- HfTi2O (Cmmm, orthorhombic): RPA@r2SCAN formation energy -1.49 eV per atom
- η-AuSn4 (Ccce, orthorhombic), -1.6% (010) biaxial strain: AM05 computed band gap 0.00 eV
- WInO4 (C2/m): HSE mean distance from In to its 6 nearest neighbours 2.141 Å
- CuGa3As2Se2 (P-4m2, tetragonal), at 3 GPa: r²SCAN computed band gap 0.51 eV
- KTlI2 (R3m, rhombohedral), [11-20] axis strained by +4.5%, remaining dimensions unchanged: WC (remark: without LO-TO splitting) highest zone-center phonon frequency 104 cm⁻¹
- InAlN2 (P3m1), +0.5% biaxial strain in the (11-20) plane: r²SCAN lattice constant a 3.318 Å, lattice constant c 5.484 Å, density 5.417 g/cm³, mean distance to the nearest neighbour 1.954 Å, shortest distance from In to its first shell of neighbours 2.102 Å, longest distance from In to its first shell of neighbours 2.192 Å
- Cs3RbPd2H8 (P-4, tetragonal): SOGGA (remark: doubtful) hole mass (harmonic mean over directions) 8.286 m_e
- Sr2ZnAl (R3m, rhombohedral): r²SCAN resistivity at 300 K 38.1 μΩ cm
- Ta8ZrNb (P-1, triclinic): MACE-MPA-0 (machine-learned potential) shear modulus (Hill average) 24.12 GPa, Young's modulus (Hill average) 69.04 GPa, highest zone-centre vibration of the computed cell 148.9 cm⁻¹, energy of mixing from Ta4Nb and Ta4Zr in the I4/m structure 10.77 meV/atom, Poisson's ratio (Hill average) 0.431, longitudinal speed of sound in a polycrystal 3.706 km/s
- RuPt (P4/mmm, tetragonal), constrained to the FePt lattice: HISS density of states within about 0.2 eV of the Fermi level 0.960 states/eV per atom, mean Fermi velocity 6.067 10⁵ m/s
- ScRhPdCd (F-43m): PET-OMat-S (machine-learned potential) shear modulus (Hill average) 29.21 GPa, Young's modulus (Hill average) 81.33 GPa, elastic constant C11 136.0 GPa, elastic constant C12 120.2 GPa, elastic constant C44 64.43 GPa, Poisson's ratio (Hill average) 0.392
- Ba2AuP (Fm-3m, cubic): GGA-PBEsol elastic constant C44 22.05 GPa, Poisson's ratio (Hill average) 0.261, longitudinal speed of sound in a polycrystal 3.290 km/s, transverse speed of sound in a polycrystal 1.870 km/s, elastic Debye temperature 201.2 K
- Be2Zn2STe3 (Pmm2, orthorhombic): HISS (remark: without LO-TO splitting) highest zone-center phonon frequency 534 cm⁻¹
- CuI (F-43m), on the lattice of CuAt: LAK computed smallest direct gap 1.354 eV [measured: unstrained CuI (sphalerite, F-43m): band gap 2.95 eV (298 K, direct)]
- Co3Al (I4/mmm): r²SCAN computed band gap 0.00 eV
- In3NAsSb (P3m1, trigonal): GGA-PBEsol (remark: doubtful) resistivity from phonons at 300 K (in the basal plane) 87.67 μΩ cm, resistivity from phonons at 300 K (along c) 247.8 μΩ cm, electron-phonon coupling constant λ 0.422, electrons' mean free path at 300 K 5.825 nm